* amorphous Al2O3 with 7.2 OH/nm², reaction GeCl4 → GeCl3* + Cl*, 1.11 nm² surface unit cell: r2SCAN+rVV10 (remark: this method missed its lab check on barriers; a lower path may exist; includes a surface proton's move; one patch of a glass that a learned potential made; the saddle may be that of another motion; the slab has a lower form) activation barrier (from the adsorbed state) 0.85 eV
* α-cristobalite SiO2(101) with 4.9 Q3 silanols (single Si-OH) per nm², reaction O-SiPh(OMe)2* + H2O → O-Si(OH)(OMe)2* + C6H6 (co-reactant's ligand exchange; following O-H* + SiPh(OMe)3 → O-SiPh(OMe)2* + MeOH; the grafted Si is bonded to one O of the surface), surface cell area 1.63 nm²: ωB97M-V//r2SCAN+rVV10 with a CCSD(T) cluster correction (remark: r2SCAN+rVV10 missed its lab check on barriers) activation barrier (from the adsorbed state) 2.42 eV, transition-state energy (relative to the separated reactants) 1.71 eV, reverse barrier (from the adsorbed products) 2.91 eV
* 2×1-reconstructed Si0.5Ge0.5(100) surface, one F per dimer atom, etch step (*Ge)SiF3 + *Ge-F → *Ge + *Ge + SiF4(g) (SiF4 leaving, with a neighbour's F; once the site has reacted with 2 F2), bonded neighbors of one Si in the initial state: F (1.56 Å), F (1.59 Å), F (1.59 Å), Ge (2.36 Å), lateral cell area 1.22 nm²: HSE06-D3(BJ)//r2SCAN+rVV10 (remark: r2SCAN+rVV10 missed its lab check on barriers; one random arrangement of the alloy) activation barrier 0.64 eV, reverse barrier (from the adsorbed products) 1.36 eV
* clean, fully strained Ge0.875Sn0.125(001)-2×1, lattice-matched in plane to Ge (strain −1.9%), reaction BH3(g) → BH2* + H* (dissociative adsorption) at the two atoms of one dimer (bare Ge and bare Ge), surface cell area 2.56 nm²: HSE06-D3(BJ)//r2SCAN+rVV10 (remark: r2SCAN+rVV10 missed its lab check on barriers; one random arrangement of the alloy) activation barrier (from the adsorbed state) 0.14 eV, transition-state energy (relative to the separated reactants) -1.28 eV
* W(110) with 0.9 I per nm² on its terrace, etch step *WI2 + *I → WI3(g) (the W is an adatom, and takes I from the terrace), 1.13 nm² cell: r2SCAN+rVV10 (remark: not checked against measurements; other bonds change too) activation barrier 0.90 eV, reverse barrier (from the adsorbed products) 0.54 eV
* hydrogen-covered Si(001)-(2×1) surface, apart from the reaction site, with one carbon atom directly underneath that site, reaction Cl* + H* → HCl(g) (recombinative desorption) at neighbouring atoms of two dimers in one row (Si-Cl and Si-H), surface cell area 2.36 nm²: HSE06-D3(BJ)//r2SCAN+rVV10 with a ωB97M-V cluster correction (remark: r2SCAN+rVV10 missed its lab check on barriers; the saddle may be that of another motion) activation barrier 3.33 eV
* clean (0001) facet of Ru, reaction nPrCOOH → C4H7O2* + H* (by C-H scission; nPrCOOH = butanoic acid), 1.01 nm² surface unit cell: r2SCAN+rVV10 (remark: this method missed its lab check on barriers) activation barrier (from the adsorbed state) 0.24 eV, transition-state energy (relative to the separated reactants) -1.03 eV
* silicon (100)-(2×1) surface in which every dimer carries one OH group and one hydrogen atom (OH always on the same side of the row), reaction aniline → NHPh* + H* (by N-H scission, opening one of the surface's Si-Si bonds), 1.18 nm² surface unit cell: optB88-vdW//r2SCAN+rVV10 (remark: r2SCAN+rVV10 missed its lab check on barriers; the saddle covers only part of the step) activation barrier (from the adsorbed state) 1.27 eV, transition-state energy (relative to the separated reactants) 0.40 eV
* NiAl (110) surface, no adsorbates, etch step HCl(g) → Cl (on 1 Al and 2 Ni) + H (on 1 Al and 1 Ni) (HCl breaking its H-Cl bond), surface unit cell of 0.92 nm²: RPBE//r2SCAN+rVV10 (remark: not checked against measurements) activation barrier (from the adsorbed state) 0.29 eV, transition-state energy (relative to the separated reactants) 0.29 eV, reverse barrier 0.81 eV
* clean (110) facet of Mo, reaction C2F3O* → CF3* + CO* at a full inhibitor layer of CF3COOH (bound by CF3COOH → C2OF3* + O* + ½ H2; 3.9 per nm²), 1.54 nm² surface unit cell: r2SCAN+rVV10 (remark: this method missed its lab check on layers' densities and losses) activation barrier 1.89 eV
* Cl-terminated Ge(111) with one Cl per top-layer Ge atom, etch step (*Ge)2GeCl2 + HCl(g) → (*Ge)GeCl3 + *GeH (HCl breaking the Ge-Ge back bond; once the site has reacted with 1 HCl), surface unit cell of 1.25 nm²: r2SCAN+rVV10 (remark: this method missed its lab check on barriers; a barrierless path may exist; a higher saddle may lie on the way; includes the strain of a crowded layer; other bonds change too; the saddle covers only a later part of the step) activation barrier (from the adsorbed state) 1.31 eV, transition-state energy (relative to the separated reactants) 1.15 eV, overall barrier (largest rise from any state to a later one) 1.31 eV
* clean (111) facet of Cu, reaction SiMe2(nOct)(NMe2) → SiMe2(nOct)* + NMe2* (SiMe2(nOct)(NMe2) = (dimethylamino)dimethyl(octyl)silane), 1.48 nm² surface unit cell: r2SCAN+rVV10 (remark: this method missed its lab check on barriers; crowded by its periodic images) activation barrier (from the adsorbed state) 1.87 eV, transition-state energy (relative to the separated reactants) 0.05 eV
* amorphous WO3 with 4.1 OH per nm² (a model of tungsten's native oxide), reaction MoO2(acac)2 → MoO2(acac)* + acac* (MoO2(acac)2 = bis(acetylacetonato)dioxomolybdenum), 1.46 nm² cell: HSE06-D3(BJ)//r2SCAN+rVV10 (remark: r2SCAN+rVV10 missed its lab check on barriers; from a constrained structure, not a true saddle; one patch of a glass that a learned potential made) activation barrier (from the adsorbed state) 2.00 eV, transition-state energy (relative to the separated reactants) 0.50 eV
* amorphous TiO2 with 4.1 OH/nm², reaction Ru(PhEt)(Et-chd) → Ru(PhEt)* + Et-chd (Ru(PhEt)(Et-chd) = (1-ethyl-1,4-cyclohexadiene)(ethylbenzene)ruthenium), 1.46 nm² surface unit cell: optB88-vdW//r2SCAN+rVV10 (remark: r2SCAN+rVV10 missed its lab check on barriers; a higher saddle may lie on the way; a lower path may exist; crowded by its periodic images; its electronic state is in doubt; may be too low, as electrons probably enter the slab's coarsely sampled conduction band; one patch of a glass that a learned potential made) activation barrier (from the adsorbed state) 1.16 eV
* (0001) face of beta-Si3N4 carrying 6.0 silicon-hydrogen bonds and 6.0 NH groups per square nanometre, reaction Si-H* + RuO4 → Si-(RuO4·H)*, 1.50 nm² surface unit cell: rev-vdW-DF2//r2SCAN+rVV10 (remark: r2SCAN+rVV10 missed its lab check on barriers; an electron probably moves on adsorption) activation barrier (from the adsorbed state) 0.29 eV
* clean (111) facet of Pt, reaction HfCp2Me2 → Hf(C5H5)2Me* + Me* (HfCp2Me2 = bis(cyclopentadienyl)dimethylhafnium), 1.07 nm² surface unit cell: rev-vdW-DF2//r2SCAN+rVV10 (remark: r2SCAN+rVV10 missed its lab check on barriers; a lower path may exist; a lower, reacted state exists; its electronic state is in doubt) activation barrier (from the adsorbed state) 0.25 eV